First-principles data

* AlCu2Rh2Ti3 (Pmm2, no. 25), biaxially strained by +1.6% in the (001) plane: DFT (PBEsol) reflectance at 589 nm 53.62 %, refractive index at 589 nm 3.121, extinction coefficient at 589 nm 3.152, refractive index at 193 nm 1.272, extinction coefficient at 193 nm 2.100
* NiCa2O3F (P4/nmm, no. 129): DFT (PBEsol) elastic constant C13 89.64 GPa, elastic constant C33 199.4 GPa, elastic constant C44 30.39 GPa, largest spin moment on one atom 0.652 μB, Poisson's ratio (Hill average) 0.339, longitudinal speed of sound in a polycrystal 6.775 km/s
* W2TiTa3C3 (P3m1, no. 156): DFT (PBEsol) volume 13 Å³ per atom
* cubic SiP2: rSCAN formation energy -0.1 eV per atom
* Cd3Mg3S4Se2 (P3m1, no. 156): M08-HX calculated smallest direct gap 4.528 eV
* Al3BAs3Sb (Amm2, no. 38): OFR2 formation energy -0.2 eV per atom
* ordered Mg0.25Hg0.75S (P-43m, no. 215): MACE-MPA-0 (machine-learned potential) (remark: without LO-TO splitting) highest zone-center phonon frequency 296 cm⁻¹
* Fe2P (I4/mcm, no. 140): AM05 (remark: doubtful: it includes the strain energy of another functional's geometry) formation energy -0.4 eV per atom [lab value: Fe2P (P-62m): formation enthalpy = -160.3 kJ/mol (298 K, relative to white phosphorus)]
* CrCu4Rh2Pd (P-4m2): PBEsol+DMFT calculated band gap 0.0 eV
* ordered SrCaSi0.5Ge0.5 (Imma, no. 74): GLLB-SC mean electron effective mass 0.38 electron masses
* BiPbRb (P63mc, no. 186), biaxially strained by +1% in the (11-20) plane: evGW0@r2SCAN calculated band gap 0.5 eV
* ZnCa (Cmcm, no. 63), strained +1.2% in shear between [100] and [010]: DFT (PBEsol) (remark: doubtful) mean Fermi velocity 4.464 10⁵ m/s
* GaSc3Mg2O8 (R-3m, no. 166): SevenNet-0 (machine-learned potential) elastic constant C44 58.81 GPa, Poisson's ratio (Hill average) 0.302, longitudinal speed of sound in a polycrystal 7.781 km/s, transverse speed of sound in a polycrystal 4.140 km/s, elastic Debye temperature 603.0 K
* rock-salt YN (Fm-3m): DFT (LDA) (remark: without LO-TO splitting) highest zone-center phonon frequency 190 cm⁻¹
* ordered Zn0.5Cd0.5S0.25Se0.25Te0.5 (Amm2, no. 38), -2.4% (001) biaxial strain, out-of-plane dimension fixed: DFT (PBEsol) mean electron effective mass 0.08 electron masses
* Co2MnSi (Fm-3m, no. 225), lattice parameters set to MnRh2Si values: OFR2 calculated band gap 0.0 eV [lab value: unstrained Co2MnSi (full-Heusler, Fm-3m): band gap = 0 eV (metallic, no gap)]
* Ir3MoTi2Hf2 (I-4m2, no. 119), +1% (001) biaxial strain, out-of-plane dimension fixed: DFT (r2SCAN) (remark: doubtful: the average over energy may be far from the value at the Fermi level itself, and can even change the other way) density of states within about 0.2 eV of the Fermi level 0.434 states/eV per atom
* 2H-NbSe2, under uniaxial strain of +1.5% in the [1-100] direction: optB88-vdW density of states within about 0.2 eV of the Fermi level 1.004 states/eV per atom, energy relative to the unstrained cell 1.796 meV/atom, uniaxial stress, positive in tension 1.720 GPa
* HgZn2S2Te (Cm, no. 8), lattice parameters set to Cd2HgS2Te values: DFT (PBEsol) (remark: doubtful: the gap is so narrow that the bands may be crossed or inverted) calculated band gap 0.0 eV
* BiMnCa2O6 (C2/m, no. 12), under uniaxial strain of -0.8% in the [010] direction: DFT (PBEsol) calculated band gap 0.0 eV
* C16H4F6P2O2 (P-1): SCAN0 calculated band gap 2.9 eV
* V3TiSSe7 (Pm, no. 6): HSE06+D3(BJ) net magnetic moment 0.3 μB per atom
* RhTi2 (I4/mmm, no. 139), under uniaxial strain of -3% in the [001] direction: revTPSS calculated band gap 0.0 eV [lab value: unstrained RhTi2 (phase not stated): band gap = 0 eV (a metal, no gap)]
* NbCdI4 (C2/m): TASK (remark: doubtful: a missing or small moment may come from starting with too little spin, or none) calculated band gap 0.0 eV
* OsMoTa2 (Fm-3m, no. 225), biaxially strained by +4.5% in the (111) plane: hybrid DFT (HSE06) density of states within about 0.2 eV of the Fermi level 0.107 states/eV per atom
* NiFe5Si2 (P-4m2, no. 115): AM05 net magnetic moment 1.2 μB per atom
* InCa2 (Cmcm, no. 63), at a pressure of 4.5 GPa: DFT (r2SCAN) (remark: doubtful: the cell's symmetry or starting geometry may have kept it from a lower structure) longest distance from In to its first shell of neighbours 3.624 Å, change in volume -12.97 %
* HfPd8 (I4/mmm): DFT (PBEsol) density of states within about 0.2 eV of the Fermi level 0.946 states/eV per atom
* Ru7Nb (Fm-3m, no. 225): PET-OMat-S (machine-learned potential) lowest optical phonon at the zone centre (negative if imaginary) 59.39 cm⁻¹
* ordered HgSe0.125Te0.875 (Fmm2, no. 42), lattice parameters set to Cd8SeTe7 values: DFT (r2SCAN) mean distance to the nearest neighbour 2.788 Å, mean distance from the Hg site to its 4 nearest neighbours 2.817 Å
* SrCuSeF (P4/nmm): DFT (PBEsol) elastic constant C33 85.17 GPa, elastic constant C44 30.37 GPa, Poisson's ratio (Hill average) 0.306, longitudinal speed of sound in a polycrystal 4.291 km/s, transverse speed of sound in a polycrystal 2.267 km/s, elastic Debye temperature 289.8 K
* C10H10Cl2HgN6O2 (P-1, no. 2), at a pressure of 4.5 GPa: PET-OMAD-S+D3(BJ) (machine-learned potential) (remark: without LO-TO splitting) highest zone-center phonon frequency 3285 cm⁻¹